Simulation summary

SrCaAs (I4/mmm) / r2SCAN+rVV10 / atomic volume: 29.6 Å³ per atom
KCuMn2O6 (Cmcm) / PET-OMat, Reuss's bound at 300 K (on a structure that the potential relaxed and DFT didn't) / Reuss bulk modulus at room temperature from a machine-learning interatomic potential: 42 GPa
Li2EuBe2Ge2 (P63/mmc) / r2SCAN+rVV10 (remark: the magnetic order is undecided) / net magnetization: 0.00 Bohr magnetons per atom
Tm2YbMg (Fm-3m) / GGA-PBE / modulus of rigidity (G): 23 GPa / modulus of elasticity in tension: 57 GPa
In4SiS4 (P-421c) / GGA-PBE / theoretical density: 3.81 g/cm3 / energy relative to competing phases: 50 meV per atom / cohesive energy: 3.32 eV/atom
Cs3Cu2AuSb2 (C2/m) / r2SCAN meta-GGA / formation energy per atom: -0.39 eV/atom
NaFe2O3 (C2/m) / r2SCAN+U / theoretical density: 4.77 g/cm3 / energy relative to competing phases: 16 meV per atom
PuS (R-3m) / r2SCAN meta-GGA / theoretical density: 10.34 g/cm3 / cohesive energy: 5.28 eV/atom / density of states at the Fermi level: 0.448 per eV per atom [expt.: PuS (face-centered cubic, Fm-3m): density 10.6 g/cm³]
Cs3KCl4 (P4/mmm) / r2SCAN+rVV10 / net magnetization: 0.00 Bohr magnetons per atom
CrVO4-type aluminium phosphate / HSE06 hybrid DFT / calculated energy band gap: 7.26 eV [expt.: AlPO4 (phase not stated): optical gap 8.1 eV]
CsMn2NS (I4mm) / r2SCAN+rVV10 / largest atomic magnetic moment: 3.50 μB / μ0M: 0.00 T / lowest energy among non-FM spin configurations, referenced to FM: -552 meV per magnetic atom
BaPb2I6 (R-3m) / HSE06+D3 / calculated energy band gap: 2.88 eV